Computed values

| Formula | System | Method | Remark | Result |
|---|---|---|---|---|
| perovskite-phase CaTiO3 with 2 bismuth substituted for calcium and 1 calcium vacancy for every 8 formula units | lowest arrangement found, stress-free, space group Pm, pseudocubic axes a ≤ b ≤ c, single domain at 0 K and fixed strain | DFT-PBEsol | the same calculation in r2SCAN+rVV10 missed its lab check; the perovskite cell's tilts and polarity may come from its cation order; the cell is polar, so this may be a frozen ferroelectric's response; r2SCAN+rVV10 overestimates undoped CaTiO3's permittivity | permittivity between fields of ±1 MV/cm (along b) 154; polarization induced by 1 MV/cm (along b, in the stiffer sense) 12.45 μC/cm²; energy density stored at 1 MV/cm (along b, in the stiffer sense) 5.18 J/cm³; polarization induced by 1 MV/cm (along b, in the softer sense) 14.69 μC/cm²; energy density stored at 1 MV/cm (along b, in the softer sense) 5.76 J/cm³ |
| perovskite-phase BaTiO3 with 1 scandium substituted for titanium and 1 hydrogen interstitial for every 8 formula units | lowest arrangement found, stress-free, space group P1, pseudocubic axes a ≤ b ≤ c, single domain at 0 K and fixed strain | r2SCAN+rVV10 with PBEsol's Born charges and ε∞ | this method missed its lab check; seems to include a switch that may be irreversible; the cell is polar, so this may be a frozen ferroelectric's response | permittivity between fields of ±1 MV/cm (along a) 97.4; polarization induced by 1 MV/cm (along a, in the stiffer sense) 4.60 μC/cm²; energy density stored at 1 MV/cm (along a, in the stiffer sense) 2.24 J/cm³; polarization induced by 1 MV/cm (along a, in the softer sense) 12.46 μC/cm²; energy density stored at 1 MV/cm (along a, in the softer sense) 4.67 J/cm³ |
| (Zr_Mg)_1(V_Mg)_1 in rock-salt MgO, 16-f.u. cell | lowest arrangement found, stress-free, space group I4/mmm, pseudocubic axes a ≤ b ≤ c, single domain at 0 K and fixed strain | DFT (LDA) | not checked against measurements; r2SCAN+rVV10 misses the rise in permittivity seen in real (Be,Mg)O films | permittivity between fields of ±1 MV/cm (along c) 11.4; polarization induced by 1 MV/cm (along c) 0.92 μC/cm²; energy density stored at 1 MV/cm (along c) 0.46 J/cm³ |
| rock-salt-structured SrO with Sr-site Be substitution (1 in 16 f.u.) | stress-free, space group R3m, pseudocubic axes a ≤ b ≤ c, single domain at 0 K and fixed strain | r2SCAN+rVV10 with PBEsol's Born charges and ε∞ | not checked against measurements | permittivity between fields of ±1 MV/cm (along c) 15.5; polarization induced by 1 MV/cm (along c) 1.28 μC/cm²; energy density stored at 1 MV/cm (along c) 0.64 J/cm³ |
| perovskite-phase SrZrO3 with 1 zinc and 2 niobium co-substituted for zirconium in every 8 formula units | lowest arrangement found, stress-free, space group P-1, pseudocubic axes a ≤ b ≤ c, single domain at 0 K and fixed strain | DFT (LDA) | not checked against measurements | permittivity between fields of ±1 MV/cm (along b) 43.0; polarization induced by 1 MV/cm (along b) 3.72 μC/cm²; energy density stored at 1 MV/cm (along b) 1.84 J/cm³ |
| rutile TiO2 with 1 Ga for Ti and 1 Sb for Ti in 16 formula units | lowest arrangement found, stress-free, space group Fmm2, the ideal rutile cell's axes a ≤ b, single domain at 0 K and fixed strain | r2SCAN+rVV10 with PBEsol's Born charges and ε∞ | this method missed its lab check; the cell is polar, so this may be a frozen ferroelectric's response; undoped rutile TiO2 comes out much too soft | permittivity between fields of ±1 MV/cm (along b) 169; polarization induced by 1 MV/cm (along b) 14.87 μC/cm²; energy density stored at 1 MV/cm (along b) 6.09 J/cm³ |
| SrZrO3 perovskite with 2 Ga on Zr sites and 1 oxygen vacancy per 8 f.u. | lowest arrangement found, stress-free, space group Amm2, pseudocubic axes a ≤ b ≤ c, single domain at 0 K and fixed strain | r2SCAN+rVV10 with PBEsol's Born charges and ε∞ | not checked against measurements; the cell is polar, so this may be a frozen ferroelectric's response | permittivity between fields of ±1 MV/cm (along c) 33.6; polarization induced by 1 MV/cm (along c) 2.89 μC/cm²; energy density stored at 1 MV/cm (along c) 1.44 J/cm³ |
| coherent, periodic (001) multilayer of perovskite-phase BaTiO3 and BaZrO3 | 3 and 1 cation planes in turn, stress-free, space group Pmc21, pseudocubic axes a ≤ b, single domain at 0 K and fixed strain | r2SCAN+rVV10 with PBEsol's Born charges and ε∞ | this method missed its lab check; the cell is polar, so this may be a frozen ferroelectric's response | permittivity between fields of ±1 MV/cm (normal to the layers) 81.0; polarization induced by 1 MV/cm (normal to the layers) 7.08 μC/cm²; energy density stored at 1 MV/cm (normal to the layers) 3.44 J/cm³ |
| perovskite CaTiO3 with 1 Na for Ca and 1 F for O in 8 formula units | lowest arrangement found, stress-free, space group Pm, pseudocubic axes a ≤ b ≤ c, single domain at 0 K and fixed strain | DFT (LDA) | the same calculation in r2SCAN+rVV10 missed its lab check; the perovskite cell's tilts and polarity may come from its cation order; the cell is polar, so this may be a frozen ferroelectric's response; r2SCAN+rVV10 overestimates undoped CaTiO3's permittivity | permittivity between fields of ±1 MV/cm (along b) 107; polarization induced by 1 MV/cm (along b) 9.41 μC/cm²; energy density stored at 1 MV/cm (along b) 4.27 J/cm³ |
| rock-salt-structured CaO with Ca-site Zn substitution (8 in 16 f.u.) | one quasi-random cell, stress-free, space group P1, pseudocubic axes a ≤ b ≤ c, single domain at 0 K and fixed strain | r2SCAN+rVV10 with PBEsol's Born charges and ε∞ | not checked against measurements | permittivity between fields of ±1 MV/cm (along b) 21.7; polarization induced by 1 MV/cm (along b, in the stiffer sense) 1.79 μC/cm²; energy density stored at 1 MV/cm (along b, in the stiffer sense) 0.93 J/cm³; polarization induced by 1 MV/cm (along b, in the softer sense) 1.87 μC/cm²; energy density stored at 1 MV/cm (along b, in the softer sense) 0.84 J/cm³ |
| Ruddlesden-Popper Sr5Zr4O13 | stress-free, space group Cmc21, the ideal Ruddlesden-Popper cell's axes a ≤ b, single domain at 0 K and fixed strain | DFT-PBEsol | not checked against measurements; the cell is polar, so this may be a frozen ferroelectric's response | permittivity between fields of ±1 MV/cm (along b) 34.1; polarization induced by 1 MV/cm (along b, in the stiffer sense) 2.91 μC/cm²; energy density stored at 1 MV/cm (along b, in the stiffer sense) 1.45 J/cm³; polarization induced by 1 MV/cm (along b, in the softer sense) 2.94 μC/cm²; energy density stored at 1 MV/cm (along b, in the softer sense) 1.47 J/cm³ |
| rutile-type TiO2 with 1 substitutional Er on the Ti sublattice and 1 interstitial H per 16-formula-unit cell | lowest arrangement found, stress-free, space group P1, the ideal rutile cell's axes a ≤ b, single domain at 0 K and fixed strain | DFT (LDA) | the same calculation in r2SCAN+rVV10 missed its lab check; the rutile cell can't hold a distortion that may lower it; the cell is polar, so this may be a frozen ferroelectric's response; undoped rutile TiO2 comes out much too soft | permittivity between fields of ±1 MV/cm (along c) 227; polarization induced by 1 MV/cm (along c, in the stiffer sense) 16.51 μC/cm²; energy density stored at 1 MV/cm (along c, in the stiffer sense) 7.50 J/cm³; polarization induced by 1 MV/cm (along c, in the softer sense) 23.54 μC/cm²; energy density stored at 1 MV/cm (along c, in the softer sense) 10.60 J/cm³ |
| BaTiO3-based perovskite alloy with 1 Bi on the Ba sublattice and 1 Sc on the Ti sublattice per 8 formula units | one quasi-random cell, stress-free, space group R3m, pseudocubic axes a ≤ b ≤ c, single domain at 0 K and fixed strain | DFT (LDA) | the same calculation in r2SCAN+rVV10 missed its lab check; the cell is polar, so this may be a frozen ferroelectric's response | permittivity between fields of ±1 MV/cm (along c) 72.1; polarization induced by 1 MV/cm (along c, in the stiffer sense) 5.12 μC/cm²; energy density stored at 1 MV/cm (along c, in the stiffer sense) 2.48 J/cm³; polarization induced by 1 MV/cm (along c, in the softer sense) 7.47 μC/cm²; energy density stored at 1 MV/cm (along c, in the softer sense) 4.20 J/cm³ |
| rock-salt MgO with 2 Ge for Mg and 2 Mg vacancies in 16 formula units | lowest arrangement found, stress-free, space group P4mm, pseudocubic axes a ≤ b ≤ c, single domain at 0 K and fixed strain | r2SCAN+rVV10 with PBEsol's Born charges and ε∞ | not checked against measurements; functionals disagree on whether it's polar; seems to include a switch that may be irreversible; the cell is polar, so this may be a frozen ferroelectric's response; r2SCAN+rVV10 misses the rise in permittivity seen in real (Be,Mg)O films | permittivity between fields of ±1 MV/cm (along a) 64.0; polarization induced by 1 MV/cm (along a, in the stiffer sense) 3.40 μC/cm²; energy density stored at 1 MV/cm (along a, in the stiffer sense) 1.58 J/cm³; polarization induced by 1 MV/cm (along a, in the softer sense) 7.76 μC/cm²; energy density stored at 1 MV/cm (along a, in the softer sense) 1.25 J/cm³ |
| perovskite-phase BaZrO3 with 1 gallium and 1 tantalum co-substituted for zirconium in every 8 formula units | lowest arrangement found, stress-free, space group P4/m, pseudocubic axes a ≤ b ≤ c, single domain at 0 K and fixed strain | DFT-PBEsol | not checked against measurements | permittivity between fields of ±1 MV/cm (along c) 53.9; polarization induced by 1 MV/cm (along c) 4.68 μC/cm²; energy density stored at 1 MV/cm (along c) 2.31 J/cm³ |
| a (101) superlattice of rutile TiO2 and GeO2 | 1 and 3 cation planes in turn, stress-free, space group P21/c, the ideal rutile cell's axes, single domain at 0 K and fixed strain | DFT-PBEsol | the same calculation in r2SCAN+rVV10 missed its lab check; undoped rutile TiO2 comes out much too soft | permittivity between fields of ±1 MV/cm (normal to the layers) 22.3; polarization induced by 1 MV/cm (normal to the layers) 1.89 μC/cm²; energy density stored at 1 MV/cm (normal to the layers) 0.93 J/cm³ |